Simulation summary

Calculations on In2BaGe2 (space group P-3m1, #164) with r2SCAN+rVV10 yield a bulk modulus B0 of 49 GPa.

Calculations on Cr2Al7Y2Ca4SiO24 (space group P1, #1) with r2SCAN+U yield a bulk modulus B0 of 164 GPa.

With r2SCAN+rVV10, we obtain for PtBa (space group P63/mmc, #194) a bulk modulus B0 of 58 GPa.

Calculations on VK2S2F (space group P-3m1, #164) with r2SCAN+rVV10 yield a bulk modulus B0 of 49 GPa.

With r2SCAN, we obtain for Pt7Na3B2 (space group R-3m, #166) a bulk modulus B0 of 136 GPa.

Calculations on In3AgSb2Te2 (space group P-4m2, #115) with r2SCAN yield a bulk modulus B0 of 42 GPa.

Calculations on Sn3Te2Se (space group Pnma, #62) with r2SCAN+rVV10 yield a bulk modulus B0 of 26 GPa.

With r2SCAN+rVV10, we obtain for AuI2 (space group C2/m, #12) a bulk modulus B0 of 20 GPa.

In the lab, GaN (Fm-3m) shows a bulk modulus of 208 GPa (NaCl type, high-pressure phase, equation-of-state fit, high-pressure X-ray diffraction). Calculations on rock-salt gallium nitride with r2SCAN yield a bulk modulus B0 of 244 GPa.

Calculations on aluminum monoselenide (AlSe) (space group R3m, #160) with r2SCAN+rVV10 yield a bulk modulus B0 of 31 GPa.

Calculations on Re6Cs4S13 (space group C2/c, #15) with r2SCAN+rVV10 yield a bulk modulus B0 of 35 GPa.

With r2SCAN+rVV10, we obtain for CuC3N3H5SBr (space group P21/c, #14) a bulk modulus B0 of 16 GPa.

Calculations on Hf3Sc (space group Cmcm, #63) with r2SCAN yield a bulk modulus B0 of 95 GPa.

With r2SCAN+rVV10, we obtain for AgS2 (space group Pa-3, #205) a bulk modulus B0 of 71 GPa.

Calculations on Sc5S7 (space group C2/m, #12) with r2SCAN+rVV10 yield a bulk modulus B0 of 93 GPa.

Calculations on potassium hexafluorogallate (K3GaF6) (space group Fm-3m, #225) with r2SCAN+rVV10 yield a bulk modulus B0 of 47 GPa.

With r2SCAN+rVV10, we obtain for In3CdSb3Te (space group R3m, #160) a bulk modulus B0 of 44 GPa.

With r2SCAN, we obtain for BiGaMg14 (space group P-6m2, #187) a bulk modulus B0 of 42 GPa.

With PBEsol, we obtain for Al3RuHf2 (space group P63/mmc, #194) a bulk modulus B0 of 153 GPa.

With r2SCAN, we obtain for Fe7Sc3B2 (space group P63/mmc, #194) a bulk modulus B0 of 147 GPa.

Calculations on Cu2HgSiSe4 (space group Pmn21) with r2SCAN yield a bulk modulus B0 of 66 GPa.

With r2SCAN, we obtain for In2Sr6N (space group P-1, #2) a bulk modulus B0 of 25 GPa.

With PBEsol, we obtain for In2Mg3S6 (space group C2/m, #12) a bulk modulus B0 of 59 GPa.

Calculations on AlZn2CuSe4 (space group I-42m, #121) with r2SCAN+rVV10 yield a bulk modulus B0 of 71 GPa.